Simulation summary

At the DFT-PBEsol level, NbCu2Pt [P4/mmm, No. 123] (same cell size and shape as NbRu2Pt) shows a near-Fermi-level density of states (DOS, window half-width ≈ 0.2 eV) of 1.452 states/eV per atom, an average vF of 2.391 10⁵ m/s, a direction-averaged ωp of 4.840 eV, a basal-plane Drude plasma energy ħω_p of 5.277 eV, a bare c-axis plasma frequency ωp,c of 3.816 eV and a directionally averaged resistivity–mean free path product of 6.872 10⁻¹⁶ Ω m². At the rVV10 level, SnSTe [C2/m, No. 12] shows a near-Fermi-level density of states (DOS, window half-width ≈ 0.2 eV) of 0.321 states/eV per atom. At the r2SCAN+rVV10 level, NiAl5 [C2/m, No. 12] shows a near-Fermi-level density of states (DOS, window half-width ≈ 0.2 eV) of 0.363 states/eV per atom, a direction-averaged ωp of 7.534 eV and a directionally averaged resistivity–mean free path product of 8.941 10⁻¹⁶ Ω m². At the r2SCAN+SOC level, Ca2AgCd [Fm-3m, No. 225] (same cell size and shape as Ca2AgIn) shows a near-Fermi-level density of states (DOS, window half-width ≈ 0.2 eV) of 0.736 states/eV per atom and an average vF of 6.100 10⁵ m/s. At the rSCAN level, Sc2CuAl3 [R-3m, No. 166] shows a near-Fermi-level density of states (DOS, window half-width ≈ 0.2 eV) of 0.698 states/eV per atom. According to DFT-PBEsol, TaMoN2 [Cmc2_1, No. 36] has a near-Fermi-level density of states (DOS, window half-width ≈ 0.2 eV) of 0.441 states/eV per atom, a Hill shear modulus of 211.9 GPa, an E_Hill of 533.2 GPa, a Hill-averaged Poisson ratio of 0.258, a longitudinal sound velocity vl (polycrystalline) of 7.271 km/s and an aggregate shear-wave velocity VS of 4.152 km/s. At the DFT-HSE06 level, Ni5GaAs [P4/mmm, No. 123] shows a near-Fermi-level density of states (DOS, window half-width ≈ 0.2 eV) of 0.106 states/eV per atom. According to DFT-PBEsol, LaAgTe [P4/nmm, No. 129] (uniaxially strained by +1.5% along [100]) has a near-Fermi-level density of states (DOS, window half-width ≈ 0.2 eV) of 0.260 states/eV per atom, a ΔE vs. the undeformed cell of 0.683 meV/atom and a uniaxial tensile stress (negative in compression) of 0.504 GPa. According to MS-B86bl, WO2 [Fm-3m, No. 225] (-0.5% biaxial strain parallel to (001)) has a near-Fermi-level density of states (DOS, window half-width ≈ 0.2 eV) of 1.490 states/eV per atom, an average vF of 1.953 10⁵ m/s, a ΔE vs. the undeformed cell of 0.061 meV/atom and a mean in-plane stress σ∥ (positive = tensile) of -0.150 GPa. According to AM05, Hf3Mn2In [Cmmm, No. 65] has a near-Fermi-level density of states (DOS, window half-width ≈ 0.2 eV) of 0.775 states/eV per atom. According to DFT-r2SCAN, Ir2PdMg3 [Cmmm, No. 65] has a near-Fermi-level density of states (DOS, window half-width ≈ 0.2 eV) of 0.366 states/eV per atom. According to DFT-r2SCAN, La2Au3Ag [Pmm2, No. 25] (same cell size and shape as La2Au3Cu) has a near-Fermi-level density of states (DOS, window half-width ≈ 0.2 eV) of 0.678 states/eV per atom, a direction-averaged ωp of 4.804 eV and a directionally averaged resistivity–mean free path product of 13.00 10⁻¹⁶ Ω m². According to DFT-HSE06, L12 Pt3Al (uniaxially strained by -1.5% along [111]) has a near-Fermi-level density of states (DOS, window half-width ≈ 0.2 eV) of 0.543 states/eV per atom, an average vF of 4.618 10⁵ m/s, a ΔE vs. the undeformed cell of 2.890 meV/atom and a uniaxial tensile stress (negative in compression) of -4.531 GPa. According to DFT (LDA), In2AlBi3 [Cm, No. 8] has a near-Fermi-level density of states (DOS, window half-width ≈ 0.2 eV) of 0.407 states/eV per atom. According to DFT-r2SCAN, TiAl [P2_1/m, No. 11] has a near-Fermi-level density of states (DOS, window half-width ≈ 0.2 eV) of 0.915 states/eV per atom, a direction-averaged ωp of 3.668 eV and a directionally averaged resistivity–mean free path product of 12.65 10⁻¹⁶ Ω m². At the DFT-r2SCAN level, ZrMnZn4 [F-43m, No. 216] shows a near-Fermi-level density of states (DOS, window half-width ≈ 0.2 eV) of 0.459 states/eV per atom, a spin polarisation in the vicinity of the Fermi level of -39.17 % and a largest atomic spin magnetic moment of 3.417 μB. According to DFT-PBEsol, Lu2PtAl [Amm2, No. 38] has a near-Fermi-level density of states (DOS, window half-width ≈ 0.2 eV) of 0.848 states/eV per atom, an average vF of 2.865 10⁵ m/s, a Hill shear modulus of 23.61 GPa, an E_Hill of 65.11 GPa, a direction-averaged ωp of 3.341 eV and a directionally averaged resistivity–mean free path product of 14.84 10⁻¹⁶ Ω m². At the HSEsol+SOC level, Sc3N2 [P-3m1] shows a near-Fermi-level density of states (DOS, window half-width ≈ 0.2 eV) of 0.248 states/eV per atom. At the DFT-HSE06 level, YZn3Ru2 [Cmmm, No. 65] shows a near-Fermi-level density of states (DOS, window half-width ≈ 0.2 eV) of 0.467 states/eV per atom, a Hill shear modulus of 55.48 GPa, an E_Hill of 145.4 GPa, a Hill-averaged Poisson ratio of 0.310, a longitudinal sound velocity vl (polycrystalline) of 4.989 km/s and an aggregate shear-wave velocity VS of 2.617 km/s. At the DFT-PBEsol level, Nb2Co3Cu [R-3m, No. 166] shows a near-Fermi-level density of states (DOS, window half-width ≈ 0.2 eV) of 1.350 states/eV per atom, a Hill shear modulus of 110.3 GPa, an E_Hill of 287.2 GPa, an elastic stiffness constant C11 of 412.3 GPa, an elastic stiffness constant C12 of 157.6 GPa and an elastic stiffness constant C13 of 157.4 GPa. At the r2SCAN+SOC level, CsLiZnF6 [P312] (+4.5% shear strain between [11-20] and [1-100]) shows a near-Fermi-level density of states (DOS, window half-width ≈ 0.2 eV) of 1.100 states/eV per atom, a ΔE vs. the undeformed cell of 0.826 meV/atom and a shear stress of 0.383 GPa. According to DFT-r2SCAN, TiRhCu [C2/c, No. 15] (+4.5% biaxial strain in (010), no Poisson relaxation) has a near-Fermi-level density of states (DOS, window half-width ≈ 0.2 eV) of 0.508 states/eV per atom, a ΔE vs. the undeformed cell of 67.51 meV/atom and a mean in-plane stress σ∥ (positive = tensile) of 15.39 GPa. According to TASK, AgHf2Ti [P4/mmm, No. 123] has a near-Fermi-level density of states (DOS, window half-width ≈ 0.2 eV) of 0.761 states/eV per atom and an average vF of 2.744 10⁵ m/s. According to DFT-r2SCAN, HfNi [Cmcm, No. 63] (same cell size and shape as HfPd) has a near-Fermi-level density of states (DOS, window half-width ≈ 0.2 eV) of 0.658 states/eV per atom, an average vF of 3.182 10⁵ m/s, a direction-averaged ωp of 3.408 eV and a directionally averaged resistivity–mean free path product of 16.03 10⁻¹⁶ Ω m². At the DFT (LDA) level, MgYPdAu [F-43m, No. 216] shows a near-Fermi-level density of states (DOS, window half-width ≈ 0.2 eV) of 0.583 states/eV per atom and an average vF of 6.642 10⁵ m/s. At the r2SCAN+D3(BJ) level, Ca5Ga [P4/mmm, No. 123] shows a near-Fermi-level density of states (DOS, window half-width ≈ 0.2 eV) of 0.888 states/eV per atom. According to rev-vdW-DF2, Fe7NiN2 [I4/mmm, No. 139] has a near-Fermi-level density of states (DOS, window half-width ≈ 0.2 eV) of 0.870 states/eV per atom, a spin polarisation in the vicinity of the Fermi level of -34.66 % and a largest atomic spin magnetic moment of 2.942 μB. According to HISS, NbHf2SiC4 [P3m1, No. 156] has a near-Fermi-level density of states (DOS, window half-width ≈ 0.2 eV) of 0.381 states/eV per atom. At the DFT-r2SCAN level, SrMgPt2Al [I-4m2, No. 119] shows a near-Fermi-level density of states (DOS, window half-width ≈ 0.2 eV) of 0.395 states/eV per atom. At the rev-vdW-DF2 level, Ta3CN2 [Amm2, No. 38] shows a near-Fermi-level density of states (DOS, window half-width ≈ 0.2 eV) of 0.222 states/eV per atom. At the r2SCAN+rVV10 level, TiNi5 [Cmmm] (-3% uniaxial strain along [001]) shows a near-Fermi-level density of states (DOS, window half-width ≈ 0.2 eV) of 1.010 states/eV per atom, a ΔE vs. the undeformed cell of 4.841 meV/atom and a uniaxial tensile stress (negative in compression) of -4.629 GPa. At the r2SCAN+SOC level, BaIrZn3 [I4mm] shows a near-Fermi-level density of states (DOS, window half-width ≈ 0.2 eV) of 0.458 states/eV per atom.